1. NaNbTe₂ in R-3m, double counting: fixed, bands: pbesol, kelvin: 600: PBEsol+DMFT at 600 K with a fixed double counting smaller of the magnetic-ion shares of the valence and conduction band edge states in DMFT, taken as 0 when no gap exists or a wide band sets it 0.00 %
2. CuFe₂S₂Se₂Tl in I-4m2, double counting: fixed, kelvin: 600: r2SCAN+DMFT at 600 K with a fixed double counting smaller of the magnetic-ion shares of the valence and conduction band edge states in DMFT, taken as 0 when no gap exists or a wide band sets it 0.00 %
3. Fe₂GeMg₂Sn in P4mm, double counting: fixed, bands: pbesol, kelvin: 600: PBEsol+DMFT at 600 K with a fixed double counting smaller of the magnetic-ion shares of the valence and conduction band edge states in DMFT, taken as 0 when no gap exists or a wide band sets it 0.00 %
4. CoNSr₂ in I4/mcm, double counting: fixed, bands: r2scan, kelvin: 600: r2SCAN+DMFT at 600 K with a fixed double counting smaller of the magnetic-ion shares of the valence and conduction band edge states in DMFT, taken as 0 when no gap exists or a wide band sets it 0.00 %